When a pair made of Zn on the Ga site and Al on the Ga site in β-gallia in #12 (charge +1, spin 1, on the Ga site with 4 O at a mean 1.84 Å and the Ga site with 6 O at a mean 2.00 Å, about C1 symmetry) is calculated with HSE, the total spin-up minus spin-down population of the Al atoms is -0.01 electrons, the total spin-up minus spin-down population of the Ga atoms is -0.04 electrons, the total spin-up minus spin-down population of the O atoms is 2.04 electrons and the total spin-up minus spin-down population of the Zn atoms is 0.01 electrons. We ran rev-vdW-DF2 on the dissociation CH3* → CH2* + H* on the mixed Al/Ir-terminated IrAl(110) surface precovered with 7.8 CH3 per nm² (simulation cell of 1.02 nm² in the surface plane) and found that its stretched C-H bond length in the TS geometry (bond breaking) is 1.58 Å, its ν_imag of the transition state (magnitude, slab frozen) is 728 1/cm, its net Bader charge of the adsorbate at the transition state is -0.72 e and its ZPE difference between transition state and initial state is -0.19 eV. We ran LAK on r2SCAN geometries on a Ga atom (neighbours O at 1.84, 1.85 and 1.87 Å; H at 1.62 Å; nearest metal Zn at 2.95 Å; 1.62 Å from the defect) at an O vacancy holding two H (charge 0; as two H on metals; the missing O was bonded to 2 Ga and 1 Zn; nearest metals Ga at 1.8 Å, Zn at 2.0 Å, Ga at 2.8 Å, Zn at 3.2 Å and Zn at 3.3 Å) in amorphous oxide of Ga and Zn in the atomic ratio 1:5 (remark: such values missed their lab check; a learned potential made the glass; includes a lasting rearrangement of the glass) and found that its gallium-71 quadrupolar coupling C_Q is -6.5 MHz and its EFG tensor asymmetry is 0.63. We ran r2SCAN+rVV10 on the reaction Y-O-H* + InMe3 → Y-O-InMe2* + CH4 (next cycle's ligand exchange; following O-H* + YCp3 → O-Y(C5H5)2* + CpH and then O-Y(C5H5)2* + H2O → O-Y(C5H5)(OH)* + CpH and then O-Y(C5H5)(OH)* + H2O → O-Y(OH)2* + CpH; the grafted Y is bonded to three O and one OH of the surface) on α-cristobalite SiO2(101) with 4.9 single silanols per nm² (1.63 nm² cell) (remark: this method missed its lab check on barriers; a surface group had already gained or lost an atom, unlike in the equation; the reference surface relaxed to a lower form; the starting fragment isn't quite the equation's) and found that its intrinsic activation energy (adsorbed state to transition state) is 1.22 eV, its saddle-point energy relative to the reactant asymptote is -0.11 eV and its E(TS) − E(adsorbed products) is 1.15 eV. When the fifth transition state in the aqueous cleavage of the Si-N bond of Si(NH2)F2-NHSiH3 (a cluster model of silicon nitride) by HF2⁻ with NH4⁺ (3 further explicit waters, etchant at 1 mol/L, its parts already together, associative path; at this point: Si-N breaks) is calculated with B3LYP-D4/C-PCM, the imaginary frequency (absolute value) is 62 1/cm. When Cu on Ti's site in anatase TiO2 in I41/amd (net spin 2 μB at charge -1 and 1 μB at charge -2) is calculated with HSE, the trap level Et − Ev (−2/−1) is 1.64 eV and the trap depth Ec − Et (−2/−1) is 2.04 eV. We ran PBEsol ΔSCF on r2SCAN+rVV10 geometries on a Ga atom (in C2H6GaO; bonded to O and C, and to 2 O of the surface) of the adsorbed product of the step O-GaEt2* + H2O → O-GaEt(OH)* + C2H6 (earlier: GaEt3 binds at O-H and loses Et as C2H6) on surface-hydroxylated m-HfO2(-111) (2.3 OH_t and 2.3 OH_br per nm²) (areal coverage of 0.76 per square nanometer) (remark: not checked against measurements; the product may have lower forms) and found that its Ga 2p3/2 chemical shift relative to Ga bonded to 3 C in gaseous triethylgallium is -0.13 eV. We ran r2SCAN-D4//ωB97X-D3(BJ) on the gas-phase conversion of WBr5 to W(SiHCl2)Br4 via silylation by SiH2Cl2 with release of HBr (remark: not checked against measurements; strong spin-orbit coupling is left out) and found that its H(TS) − H(separated reactants) at 298 K on the doublet (S = 1/2) surface is 105.8 kJ mol⁻¹. We ran HSE06 on r2SCAN geometries on a Ga atom (bonded to 5 O; 3.27 Å from the defect) at interstitial H (charge -1; as a hydroxyl; nearest metals Ga at 2.3 Å, Ga at 2.4 Å, In at 2.6 Å, In at 2.8 Å and Ga at 3.0 Å) in amorphous In-Ga oxide (In:Ga = 2:1) (remark: such values missed their lab check; a learned potential made the glass; it may ionize in a larger cell; metals trap two of the electrons, and in HSE06 such forms are almost never as stable as charge +1; includes a lasting rearrangement of the glass; the sign means little, as η is near 1) and found that its gallium-71 quadrupolar coupling C_Q is 8.2 MHz. We ran PBEsol ΔSCF on r2SCAN geometries on a pair made of the Li interstitial and Au at a substitutional site in elemental silicon (charge -2, atom: Li with 1 Au at 2.40 Å and 9 Si at 2.48 to 2.76 Å, part of the defect) (remark: such values missed their lab check, which had only other elements; one k-point can split like atoms by about 0.3 eV) and found that its Li 1s core-level binding energy shift relative to interstitial Li in charge state +1 is -1.66 eV. We ran optB88-vdW//rev-vdW-DF2 on Ni(iPr-dad)2 adsorbed on Ni/Si-terminated NiSi(111) precovered with 3.9 CH3 per nm² (1.54 nm² cell, iPr-dad: 1,4-diisopropyl-1,4-diazabutadiene) (remark: the same calculation in rev-vdW-DF2 missed its lab check on clean surfaces; it binds differently on the clean surface) and found that its ΔΔE_ads vs. clean surface (positive = weaker binding) is 0.82 eV. We ran DD-PBE0 on HSE06 geometries on Nb on the Zr site in monoclinic zirconium oxide in #14 (charge -1, spin 1, about C1 symmetry, nucleus: Zr with 7 O at 2.07 to 2.26 Å, 3.43 Å from the atom with the most spin) (remark: hardly checked against measurements for such a metal; the isotropic part is numerically unsure by about 3 MHz; the isotropic part lacks core polarization) and found that its ⁹¹Zr isotropic hyperfine coupling constant is -3.40 MHz. When a surface Zn atom (bonded to 3 O, and to N of the adsorbate; level with the adsorbate-free surface's top heavy atom; one of 2 alike) beside the adsorbed product of the step ZrCp(NMe2)3 → Zr(C5H5)(NMe2)2* + NMe2* on clean (10-10) surface of wurtzite ZnO (areal coverage of 0.75 per square nanometer) is calculated with HSE06 ΔSCF on r2SCAN+rVV10 geometries (remark: its lab check passed, but had no case like this; the product may have lower forms), the XPS chemical shift of Zn 2p3/2 from the substrate component is 0.64 eV. When the removal of one surface atom as NH3(g) on initially clean beta-Si3N4(10-10) after adsorption of 4.5 × 10¹⁴ HBr molecules/cm² (lateral cell area of 1.32 nm²) is calculated with RPBE//r2SCAN+rVV10 (remark: not checked against measurements; a rebuilt layer, which a real surface needn't reach; an upper bound), the removal energy at the easiest site found, with any ligands taken from the surface is 5.57 eV. When an ordered monolayer of the thiol C7H8S (R-SH → RS* + H*, R = benzyl, H* on a surface anion) on bare α-Al2O3(0001) (3.41 molecules per nm², 2 per cell) is calculated with rev-vdW-DF2 (remark: this kind of calculation missed its lab check), the molecular layer thickness, taken as the vertical distance from the uncoated surface's top atom to the layer's top atom, H not counted is 5.8 Å. When the reaction SiHCl* → SiCl* + H* (decomposition of an adsorbed fragment; the group's H moves to a surface Ge atom that is two bonds from its site) bridging the two atoms of one dimer (Ge and Ge) on Ge-terminated Si(001)-2×1, otherwise clean (periodic cell with a 2.36 nm² cross section) is calculated with rev-vdW-DF2//r2SCAN+rVV10 (remark: r2SCAN+rVV10 missed its lab check on barriers), the activation energy is 0.97 eV and the backward energy barrier is 0.77 eV. When the Fe interstitial in magnesia (charge state +3, 5 unpaired electrons, free-carrier scattering neglected) is calculated with HSE06 (partly with r2SCAN force constants) + T-matrix and Boltzmann transport (remark: the same calculation in r2SCAN missed its lab check on dopants that give free carriers; the defect's scattering is probably a little low; leaves out scattering by the defect's spin or reorientation), the critical defect concentration for a 10% drop in κL at 300 K is 8e+18 cm⁻³ and the critical defect concentration for a 50% drop in κL at 300 K is 1.2e+20 cm⁻³. We ran optB88-vdW//rev-vdW-DF2 on SiH3 on the (0001) surface of ruthenium precovered with 11.8 fluorine atoms per nm² (simulation cell of 1.02 nm² in the surface plane) (remark: the same calculation in rev-vdW-DF2 missed its lab check on clean surfaces; an adsorbed state may be short-lived) and found that its formation energy relative to SiH4(g) and H2(g) is -0.83 eV and its ΔΔE_ads vs. clean surface (positive = weaker binding) is 1.55 eV. When one F atom captured by the V monovacancy in vanadium mononitride in #187 (F coordinated by 2 V and 4 N) is calculated with r2SCAN+rVV10 on rescaled r2SCAN geometries (remark: not checked against measurements), the binding energy Eb between the vacancy and the F interstitial (zero-point vibrations omitted, positive if binding is favourable) is 2.41 eV and the Eb(F–vacancy) for interstitial F (positive = bound, incl. r²SCAN ZPE) is 2.43 eV. We ran rev-vdW-DF2 on the reaction Rh(hfac)(CO)2(g) + AlH3(N(CH3)3)(g) → Rh(s) + AlH2(hfac)(g) + N(CH3)3(g) + 2 CO(g) + 1/2 H2(g) (hfac: hexafluoroacetylacetonate) (remark: this method missed its lab check, putting depositions too far uphill) and found that its ZPE-uncorrected reaction energy (electronic energies only) is 0.22 eV, its reaction Gibbs energy at 200 °C with all gaseous species at partial pressures of 1 bar is -1.64 eV, its reaction Gibbs energy at 300 °C with all gaseous species at partial pressures of 1 bar is -1.99 eV and its reaction Gibbs energy at 400 °C with all gaseous species at partial pressures of 1 bar is -2.34 eV. When an H atom (of a hydroxyl; nearest O at 0.972 and 1.85 Å; its O has Zn at 1.87 Å (which has 4 O), Zn at 1.93 Å (4 O)) at interstitial H (charge +1; as a hydroxyl; nearest metals Zn at 2.4 Å, Zn at 2.5 Å, Ga at 2.6 Å, Zn at 2.7 Å and Ga at 3.4 Å) in amorphous oxide of Ga and Zn in the atomic ratio 1:2 is calculated with r²SCAN (remark: such values missed their lab check, which had only other elements; a learned potential made the glass; includes a lasting rearrangement of the glass), the C_Q (e²qQ/h) of ²H is 0.266 MHz and the EFG tensor asymmetry is 0.06. When polar orthorhombic (Pca21) HfO2 with La on 12.5% of the cation sites and compensating vacancies on 3.12% of the O sites ((001) film at +2% biaxial strain, one quasi-random Hf28La4O62 cell, uniform polarization reversal with oxygen crossing the cation planes, through Pbcm) is calculated with r2SCAN+rVV10 (remark: the polar phase is strongly distorted; includes an atom's hop to another site), the saddle-point volume per cation site is 34.86 Å³ and the theoretical energy gap (at the transition state) is 3.64 eV. When an O atom (neighbours Ga at 1.79 Å (which has 4 O), In at 2.15 Å (6 O), In at 2.16 Å (6 O); 3.67 Å from the defect) at an O vacancy (charge 0; the missing O was bonded to 1 In and 2 Zn; nearest metals In at 1.2 Å, Zn at 2.3 Å, Zn at 2.4 Å, In at 3.0 Å and Zn at 3.1 Å) in a-InGaZnO (In:Ga:Zn = 2:1:3) (convolved with a 1 eV broadening function, energies calibrated on the observed peak of ZnO) is calculated with r2SCAN with half a core hole (remark: not checked against measurements; a learned potential made the glass; includes a lasting rearrangement of the glass), the O K-edge σ_abs at peak 1 of 2 is 1.04 Mb and the σ_peak (O K-edge, 2nd of 2 peaks) is 1.04 Mb. We ran harmonic transition-state theory on optB88-vdW//rev-vdW-DF2 on N2H4(ads) → 2 NH2(ads) on Ir(111) with 7.8 preadsorbed Cl atoms per nm² (simulation cell of 1.03 nm² in the surface plane) (remark: the same calculation in rev-vdW-DF2 missed its lab check on clean surfaces' barriers; the layer rearranges into a higher form than its reference, and a lower one may exist; the search may have missed a lower arrangement of the layer; the saddle is mainly another motion than the bond's breaking) and found that its base-10 logarithm of the forward reaction rate constant in s⁻¹ at 200 °C is 4.3, its base-10 logarithm of the forward reaction rate constant in s⁻¹ at 300 °C is 6.1, its base-10 logarithm of the forward reaction rate constant in s⁻¹ at 400 °C is 7.4 and its log10 of the reverse rate coefficient in s⁻¹ per surface site at 300 °C, for unit coverages of the reacting species is 8.8. When a Si atom (bonded to 3 O at 1.62 to 1.64 Å and 1 C at 1.96 Å; 1.0 Å from the defect's centre; 1.4 Å into the amorphous SiO2 from the interface at the C face (000-1) of 4H-SiC) at an O vacancy (charge 0; 0.6 Å into the amorphous SiO2 from the interface at the C face (000-1) of 4H-SiC) in a stack of 4H-SiC with a nitrided SiO2 dielectric on its polar faces is calculated with r2SCAN ΔSCF on HSE06 geometries (remark: atoms' shifts narrowly missed their lab check; one small model of the interface; a lower structure may be missing; the frozen core made Si's shifts 12% too large in test molecules; includes this model's interface dipole), the EB(Si 2p) − ⟨EB⟩(Si 2p inside defect-free 4H-SiC) is 2.23 eV. When boron trapped by the phosphorus vacancy in molybdenum monophosphide in #187 (B uptake from B2H6 with H2 evolution, at a site bordered by 6 Mo, counting the cost of creating the vacancy by moving one P to its elemental phase) is calculated with RPBE on rescaled r2SCAN geometries (remark: not checked against measurements), the solution energy without ZPE correction is 1.17 eV and the ZPE-corrected solution energy (ZPE from r2SCAN) is 0.82 eV. We ran HSE06 on r2SCAN geometries on an O atom (bonded to 3 In at 2.05 to 2.20 Å) in amorphous In-Zn oxide (In:Zn = 5:1) (defect-free, quenched sample 5) (remark: such values missed their lab check; a learned potential made the glass) and found that its ¹⁷O quadrupole coupling constant (C_Q) is 5.12 MHz. We ran HSE on La,Mo-codoped polar orthorhombic Hf0.5Zr0.5O2 (Pca2₁) with 12.5% La and 6.25% Mo on the cation sites (fully relaxed (zero stress), one Hf13Zr13La4Mo2O64 SQS realization, single ferroelectric domain, Voigt axes 1 ∥ long lattice vector and 3 ∥ P counted from fluorite) (remark: not checked against measurements; the polar phase is strongly distorted) and found that its 33 component of the piezoelectric stress tensor e is -2.44 C/m², its 31 component of the piezoelectric stress tensor e is -4.16 C/m², its 32 component of the piezoelectric stress tensor e is -1.51 C/m², its 15 component of the piezoelectric stress tensor e is -0.37 C/m² and its 24 component of the piezoelectric stress tensor e is 0.32 C/m². We ran PBEsol on HSE06 geometries on Au on the Ti site in tetragonal strontium titanium oxide (charge -2, spin 1/2, about C1 symmetry, nucleus: Ti with 6 O at 1.81 to 2.03 Å, 3.92 Å from the atom with the most spin) (remark: this charge is never the stable one; some of the distortion may be the host's own) and found that its Voronoi atomic spin population ρ is 0.029 electrons. When the reaction of the OH⁻ anion with Ge(OH)3–OGe(OH)3 (model compound for GeO2) that cleaves the Ge–O linkage in water (1 explicit waters beyond the reactants, c(etchant) = 1 mol/L, associative) is calculated with LC-ωPBE-D3(BJ)/SMD//B3LYP-D4 (remark: this method missed its lab check; with so few waters the barrier may be far off), the free energy of activation ΔG_act (25 °C, max. rise from reactants or any prior minimum) is 36.0 kJ mol⁻¹ and the log₁₀(k_TST/s⁻¹) per bond (25 °C, [etchant] = 1 M) is 6.5. We ran r2SCAN+rVV10//rev-vdW-DF2 on CH3C(C)CH2* → CH2C(C)CH2* + H* on D0₂₃-ZrAl3(110), Al-terminated (remark: the same calculation in rev-vdW-DF2 missed its lab check) and found that its activation energy (Ea) relative to the adsorbed reactant state is 1.13 eV. When the reaction O-H* + O-AlCl2* → (O)2AlCl* + HCl (later ligand exchange; following O-H* + AlCl3 → O-AlCl2* + HCl; the grafted Al is bonded to one O and two OH of the surface) on a-Ta2O5 surface, OH coverage 4.7 nm⁻² (1.27 nm² slab cell) is calculated with rev-vdW-DF2//r2SCAN+rVV10 (remark: not checked against measurements; one patch of a glass that a learned potential made), the energy of reaction to the separated products is 1.27 eV, the surface reaction energy excluding product desorption is 0.99 eV and the desorption energy of the volatile product is 0.28 eV.